When the etch step (*O)2Si(OH)2 + HF(g) + HF(g) → (*O)2SiF(OH) + HF(g) + H2O(g) (HF replacing OH, with a second HF as the proton's relay) on α-quartz SiO2(0001) with 9.7 geminal silanols per nm² (1.44 nm² cell) is calculated with r2SCAN+rVV10 (remark: not checked against measurements), the total adsorption energy of both molecules before reaction, negative if bound is -1.04 eV, the reaction energy ΔE = E(separated products) − E(separated reactants) is -0.12 eV, the final-state energy before desorption, relative to the separated reactants is -1.34 eV and the desorption energy of the two gaseous products together is 1.22 eV.
We ran RPBE//r2SCAN+rVV10 on the etch step (*Si)GeHCl2 + HF(g) + H2O(g) → *SiH + GeHCl2F(g) + H2O(g) (HF breaking the last Ge-Si back bond, with H2O as the proton's relay) on H-Si(111) surface with each top Si atom singly terminated (1.15 nm² cell) (remark: not checked against measurements) and found that its total adsorption energy of the two co-adsorbed reactants (negative for exothermic adsorption) is -0.34 eV, its reaction energy ΔEr (free reactants → free products) is -0.37 eV, its adsorbed product complex energy with respect to the isolated reactants is -0.20 eV and its desorption energy E_des of both gas-phase products is -0.17 eV.